Calculated properties

Si(001)-(2×1):Br, neutral Bi atom on Si's site, in-plane supercell area 2.36 nm²
functional: rev-vdW-DF2//r2SCAN+rVV10
remark: r2SCAN+rVV10 missed its lab check
layer-9-to-layer-6 segregation energy, negative values favour segregation: 0.00 eV
segregation energy, layer 9 → top layer, referenced to ½ Br₂ for the Br released from that site, negative if favourable: -0.64 eV

clean strained-Si (001) surface (2×1, −3.0% in-plane strain), neutral Sb atom on Si's site, in-plane supercell area 2.22 nm²
functional: rev-vdW-DF2//r2SCAN+rVV10
remark: r2SCAN+rVV10 missed its lab check; may include the trapping of the dopant's carrier
layer-9-to-layer-6 segregation energy, negative values favour segregation: -0.11 eV